First-principles data

intermetallic Sr2Rh5Bi4 (Fmmm) by DFT (r2SCAN) → product of resistivity and electron mean free path along the least favourable axis 45.2 ×10⁻¹⁶ Ω m²
half-Heusler BiPtDy by DFT (r2SCAN) → minimum Dy–Pt interatomic distance 2.90 Å, minimum Pt–Bi interatomic distance 2.90 Å
Ni2SnSe3 (nickel tin selenide) (R-3m) by r²SCAN+rVV10 → density of electronic states at ε_F 0.42 per eV per atom
intermetallic LaYSc2 (Cmmm) by DFT (r2SCAN) → bare intraband plasma frequency ħω_p 3.21 eV, unscreened plasma energy (minimum over polarisation directions) 3.01 eV, energy of the lowest-lying plasmon 11.89 eV, −Re(ε)/Im(ε) at a wavelength of 633 nm 0.39, percentage of solar radiation absorbed by an opaque slab 36 %, daylight transmittance of a 10 nm film 26 %
intermetallic Sr2CaZn3Sn4 (P-4m2) by DFT (r2SCAN) → reflectance dip wavelength 560 nm, reflectivity at the dip 49 %
CoTa2Se5 (cobalt tantalum selenide) (Cmcm) by r²SCAN + spin-orbit coupling → magnetocrystalline anisotropy K 0.19 MJ/m³, E_MAE 0.21 meV per magnetic atom, spin-only saturation magnetization μ₀M_s 0.06 T
Li2SH2Se (Pm) by DFT (r2SCAN) → electron effective mass m_e* along the a direction 0.22 mₑ, effective mass of electrons along the ab-plane normal 1.1 mₑ, electron effective mass along b 1.2 mₑ
intermetallic MgZr2Mo (P4/mmm) by DFT (r2SCAN) → bulk elastic modulus 86 GPa
C4H4N6O7 (P-1) by hybrid DFT (HSE06) → computed direct band gap 4.02 eV, computed energy gap including spin-orbit interaction 4.02 eV
ordered Cs0.5Rb0.5InBr4 (I-4) by r²SCAN+rVV10 → minimum In–Br interatomic distance 2.52 Å, minimum Rb–Br interatomic distance 3.49 Å, minimum Cs–Br interatomic distance 3.57 Å
intermetallic La8IrPd2 (C2/m) by DFT (r2SCAN) → unscreened plasma frequency 2.16 eV, rms electron group velocity at E_F 2.58 ×10⁵ m/s, ρ·λ 29.1 ×10⁻¹⁶ Ω m², smallest principal plasma frequency 2.04 eV, largest principal value of ω_p 2.23 eV, product of resistivity and electron mean free path along the most favourable axis 27.0 ×10⁻¹⁶ Ω m²
C10H15CaNO9P2 (P-1) by r²SCAN+rVV10 shifted to the HSE06 gap → long-wavelength limit of the optical refractive index n_∞ 1.66, high-frequency dielectric constant ε_∞ 2.75, index of refraction n for 589 nm light 1.69, static electronic birefringence 0.189, optical birefringence at 589 nm 0.217, Abbe number 33